First-principles data

Task: estimate the r2SCAN+rVV10 result for LiRhAl₃ in #63.
Answer: average interband ε_2 from 800 to 2500 nm 38.3, ⟨σ_abs⟩/V over the 700–1350 nm band for a small sphere in H₂O 6.4 μm² per μm³ and ⟨σ_abs⟩/V over the 400–700 nm band for a small sphere in H₂O 16.5 μm² per μm³

Task: estimate the r2SCAN meta-GGA result for SmPdAl in #62.
Answer: average interband ε_2 from 800 to 2500 nm 39.0, ⟨σ_abs⟩/V over the 700–1350 nm band for a small sphere in H₂O 4.5 μm² per μm³ and ⟨σ_abs⟩/V over the 400–700 nm band for a small sphere in H₂O 19.7 μm² per μm³

Q: What does r2SCAN meta-GGA give for Pt₅B₂ in #15?
A: The average interband ε_2 from 800 to 2500 nm is 50.8, the ⟨σ_abs⟩/V over the 700–1350 nm band for a small sphere in H₂O is 4.5 μm² per μm³ and the ⟨σ_abs⟩/V over the 400–700 nm band for a small sphere in H₂O is 17.9 μm² per μm³.

Q: What does r2SCAN meta-GGA give for YFe₅Ga₇ in #44?
A: The average interband ε_2 from 800 to 2500 nm is 39.9, the ⟨σ_abs⟩/V over the 700–1350 nm band for a small sphere in H₂O is 4.8 μm² per μm³ and the ⟨σ_abs⟩/V over the 400–700 nm band for a small sphere in H₂O is 14.5 μm² per μm³.

Q: What does r2SCAN meta-GGA give for Pd₅SnTe₂ in #55?
A: The average interband ε_2 from 800 to 2500 nm is 42.7, the ⟨σ_abs⟩/V over the 700–1350 nm band for a small sphere in H₂O is 5.0 μm² per μm³ and the ⟨σ_abs⟩/V over the 400–700 nm band for a small sphere in H₂O is 20.3 μm² per μm³.

Task: estimate the r2SCAN meta-GGA result for Ir₂SnSi in #59.
Answer: average interband ε_2 from 800 to 2500 nm 17.4, ⟨σ_abs⟩/V over the 700–1350 nm band for a small sphere in H₂O 6.7 μm² per μm³ and ⟨σ_abs⟩/V over the 400–700 nm band for a small sphere in H₂O 14.9 μm² per μm³

Task: estimate the r2SCAN meta-GGA result for ZrW7 in P4/mmm.
Answer: average interband ε_2 from 800 to 2500 nm 37.6, ⟨σ_abs⟩/V over the 700–1350 nm band for a small sphere in H₂O 4.2 μm² per μm³ and ⟨σ_abs⟩/V over the 400–700 nm band for a small sphere in H₂O 11.3 μm² per μm³

Q: What does r2SCAN meta-GGA give for Zr₂Se₂S in #12?
A: The average interband ε_2 from 800 to 2500 nm is 15.1, the ⟨σ_abs⟩/V over the 700–1350 nm band for a small sphere in H₂O is 13.6 μm² per μm³ and the ⟨σ_abs⟩/V over the 400–700 nm band for a small sphere in H₂O is 20.7 μm² per μm³.

Task: estimate the r2SCAN+rVV10 result for Li₂YSi₂ in #139.
Answer: average interband ε_2 from 800 to 2500 nm 18.1, ⟨σ_abs⟩/V over the 700–1350 nm band for a small sphere in H₂O 8.0 μm² per μm³ and ⟨σ_abs⟩/V over the 400–700 nm band for a small sphere in H₂O 17.1 μm² per μm³